DFT results

Task: estimate the r2SCAN+D3(BJ) result for HfZrS$_{2}$Se$_{2}$ in Cm (+3% strain along [010], no Poisson relaxation) (remark: without LO-TO splitting).
Answer: highest zone-center phonon 300 cm⁻¹